DFT (r2SCAN) predicts that NdEr3S6 (space group P21/m) has a G-modulus of 38.4 GPa, an E-modulus of 99.4 GPa, a Poisson ratio of 0.29, a crystallographic density D$_{x}$ of 6.01 g/cm^3, an inverse volume compressibility of 79.4 GPa and a universal anisotropy index A^U of 0.24. DFT (r2SCAN) gives Cr3NbS8 (space group R-3m) a G-modulus of 25.1 GPa, an E-modulus of 64.6 GPa, a Poisson ratio of 0.29, a crystallographic density D$_{x}$ of 3.71 g/cm^3, an inverse volume compressibility of 51.1 GPa and a universal anisotropy index A^U of 0.19. DFT (r2SCAN) gives PdGaSb (space group F-43m) a G-modulus of 15.4 GPa, an E-modulus of 44.0 GPa, a Poisson ratio of 0.43, a crystallographic density D$_{x}$ of 8.07 g/cm^3, an inverse volume compressibility of 98.9 GPa and a universal anisotropy index A^U of 0.03. DFT (r2SCAN) predicts that Sc4TiTa3N8 (space group R-3m) has a G-modulus of 175 GPa, an E-modulus of 432 GPa, a Poisson ratio of 0.24, a crystallographic density D$_{x}$ of 8.56 g/cm^3, an inverse volume compressibility of 273 GPa and a universal anisotropy index A^U of 0.27. DFT (r2SCAN) gives Pt$_{3}$AgO$_{6}$ (space group Cmmm) a G-modulus of 68.5 GPa, an E-modulus of 186 GPa, a Poisson ratio of 0.36, a crystallographic density D$_{x}$ of 11.2 g/cm^3, an inverse volume compressibility of 213 GPa and a universal anisotropy index A^U of 1.2. DFT (r2SCAN) gives Sr2Au3Ga4Si2 (space group Cmmm) a G-modulus of 32.6 GPa, an E-modulus of 85.7 GPa, a Poisson ratio of 0.31, a crystallographic density D$_{x}$ of 7.92 g/cm^3, an inverse volume compressibility of 75.5 GPa and a universal anisotropy index A^U of 0.27. DFT (r2SCAN) gives Al$_{6}$CoGe$_{2}$ (space group P-62m) a G-modulus of 55.7 GPa, an E-modulus of 140 GPa, a Poisson ratio of 0.25, a crystallographic density D$_{x}$ of 4.29 g/cm^3, an inverse volume compressibility of 94.0 GPa and a universal anisotropy index A^U of 0.33. DFT (r2SCAN) gives V$_{4}$CN (space group C2/m) a G-modulus of 134 GPa, an E-modulus of 340 GPa, a Poisson ratio of 0.27, a crystallographic density D$_{x}$ of 6.01 g/cm^3, an inverse volume compressibility of 246 GPa and a universal anisotropy index A^U of 0.91.